{"compound": "splitting of chemisorbed SiHF3 into adsorbed SiHF2 and a fluorine adatom on Si-terminated WSi2(112) with the tetragonal structure", "method": "rev-vdW-DF2", "breaking F-Si bond distance at the TS [Å]": 1.79, "magnitude of the imaginary frequency at the transition state in the rigid-slab approximation [1/cm]": 131, "net adsorbate charge at the transition state from Bader analysis [e]": -0.38, "ΔE_ZPE‡ for the forward reaction [eV]": -0.04}
{"compound": "SiHF_ads → SiH_ads + F_ads step on the Ru/Si-terminated surface of CsCl-type RuSi(110)", "method": "rev-vdW-DF2", "remark": "the saddle has no imaginary mode on a rigid slab", "breaking F-Si bond distance at the TS [Å]": 2.51, "net adsorbate charge at the transition state from Bader analysis [e]": -0.32, "ΔE_ZPE‡ for the forward reaction [eV]": -0.03}